Computed values

| compound | space group | theory | result |
|---|---|---|---|
| orthorhombic Pt3PdNi2Si6 | No. 25 | PBEsol | volume per atom 13.3 Å³ per atom |
| rhombohedral SrCaNI | No. 160 | r²SCAN | calculated largest Eg near the Fermi energy 2.508 eV; calculated E_LUMO − E_HOMO 2.508 eV |